Computed values

[r2SCAN] amorphous InGaZnO4 (cooled at 270 K/ps), 24 Zn atoms, defect-free, quenched sample 8 (remark: not checked against measurements; a learned potential made the glass): initial-state Zn 1s core-level shift (CLS) from the mean binding energy of all Zn sites, averaged over the 19 with 4 O nearest neighbours = 0.02 eV, initial-state Zn 1s core-level shift (CLS) from the mean binding energy of all Zn sites, averaged over the 4 with 5 O nearest neighbours = -0.17 eV
[r2SCAN] amorphous GaZnO_x (Ga/Zn = 5/1), 12 Zn atoms, defect-free, quenched sample 1 (remark: not checked against measurements; a learned potential made the glass): initial-state Zn 1s core-level shift (CLS) from the mean binding energy of all Zn sites, averaged over the 7 with 4 O nearest neighbours = -0.06 eV, initial-state Zn 1s core-level shift (CLS) from the mean binding energy of all Zn sites, averaged over the 5 with 5 O nearest neighbours = 0.08 eV
[r2SCAN] amorphous In-Ga-Zn oxide (In:Ga:Zn = 1:1:2), 36 Zn atoms, defect-free, quenched sample 4 (remark: not checked against measurements; a learned potential made the glass): initial-state Zn 1s core-level shift (CLS) from the mean binding energy of all Zn sites, averaged over the 25 with 4 O nearest neighbours = 0.00 eV, initial-state Zn 1s core-level shift (CLS) from the mean binding energy of all Zn sites, averaged over the 9 with 5 O nearest neighbours = -0.19 eV
[r2SCAN] amorphous oxide with a metal composition of In:Ga:Zn = 3:1:2, 24 Zn atoms, defect-free, quenched sample 4 (remark: not checked against measurements; a learned potential made the glass): initial-state Zn 1s core-level shift (CLS) from the mean binding energy of all Zn sites, averaged over the 18 with 4 O nearest neighbours = 0.10 eV, initial-state Zn 1s core-level shift (CLS) from the mean binding energy of all Zn sites, averaged over the 6 with 5 O nearest neighbours = -0.29 eV
[r2SCAN] amorphous oxide with a metal composition of In:Ga:Zn = 2:2:1, 14 Zn atoms, defect-free, quenched sample 7 (remark: not checked against measurements; a learned potential made the glass): initial-state Zn 1s core-level shift (CLS) from the mean binding energy of all Zn sites, averaged over the 11 with 4 O nearest neighbours = 0.01 eV
[r2SCAN] amorphous oxide with a metal composition of In:Ga:Zn = 2:1:1, 18 Zn atoms, defect-free, quenched sample 6 (remark: not checked against measurements; a learned potential made the glass): initial-state Zn 1s core-level shift (CLS) from the mean binding energy of all Zn sites, averaged over the 13 with 4 O nearest neighbours = 0.01 eV, initial-state Zn 1s core-level shift (CLS) from the mean binding energy of all Zn sites, averaged over the 4 with 5 O nearest neighbours = -0.16 eV
[r2SCAN] amorphous In-Ga-Zn oxide (In:Ga:Zn = 1:2:1), 18 Zn atoms, defect-free, quenched sample 2 (remark: not checked against measurements; a learned potential made the glass): initial-state Zn 1s core-level shift (CLS) from the mean binding energy of all Zn sites, averaged over the 11 with 4 O nearest neighbours = 0.00 eV, initial-state Zn 1s core-level shift (CLS) from the mean binding energy of all Zn sites, averaged over the 7 with 5 O nearest neighbours = 0.00 eV
[r2SCAN] amorphous oxide with a metal composition of In:Ga:Zn = 10:1:1, 6 Zn atoms, defect-free, quenched sample 4 (remark: not checked against measurements; a learned potential made the glass): initial-state Zn 1s core-level shift (CLS) from the mean binding energy of all Zn sites, averaged over the 4 with 4 O nearest neighbours = 0.03 eV
[r2SCAN] amorphous oxide with a metal composition of In:Ga:Zn = 3:1:1, 14 Zn atoms, defect-free, quenched sample 3 (remark: not checked against measurements; a learned potential made the glass): initial-state Zn 1s core-level shift (CLS) from the mean binding energy of all Zn sites, averaged over the 12 with 4 O nearest neighbours = 0.02 eV
[r2SCAN] amorphous oxide with a metal composition of In:Ga:Zn = 1:3:6, 42 Zn atoms, defect-free, quenched sample 1 (remark: not checked against measurements; a learned potential made the glass): initial-state Zn 1s core-level shift (CLS) from the mean binding energy of all Zn sites, averaged over the 30 with 4 O nearest neighbours = -0.01 eV, initial-state Zn 1s core-level shift (CLS) from the mean binding energy of all Zn sites, averaged over the 10 with 5 O nearest neighbours = -0.08 eV
[r2SCAN] amorphous In-Zn oxide (In:Zn = 1:3), 54 Zn atoms, defect-free, quenched sample 1 (remark: not checked against measurements; a learned potential made the glass): initial-state Zn 1s core-level shift (CLS) from the mean binding energy of all Zn sites, averaged over the 48 with 4 O nearest neighbours = 0.01 eV, initial-state Zn 1s core-level shift (CLS) from the mean binding energy of all Zn sites, averaged over the 5 with 5 O nearest neighbours = -0.24 eV
[r2SCAN] amorphous InZnO_x (In/Zn = 2/1), 24 Zn atoms, defect-free, quenched sample 1 (remark: not checked against measurements; a learned potential made the glass): initial-state Zn 1s core-level shift (CLS) from the mean binding energy of all Zn sites, averaged over the 18 with 4 O nearest neighbours = 0.12 eV, initial-state Zn 1s core-level shift (CLS) from the mean binding energy of all Zn sites, averaged over the 6 with 5 O nearest neighbours = -0.36 eV